MgGa₂TeSe₃ (P1, #1) / derived from HSE06, and from the study of doping limits (r2SCAN+rVV10, against HSE06's band edges) / doping-limit window width 0.92 eV
SnIr₂TeSe₂ (P2₁, #4) / r2SCAN+rVV10 / density 10.74 g/cm3 / energy above the lowest-energy combination of other phases 166 meV per atom / E_coh 4.65 eV/atom / electronic DOS g(EF) 0.31 per eV per atom
Ti₂TaCN₂ (I4/mmm, #139) / r²SCAN / enthalpy of formation -1.5 eV/atom
Y3Ge5 (Fdd2) / r²SCAN / average volume per atom 22 Å^3/atom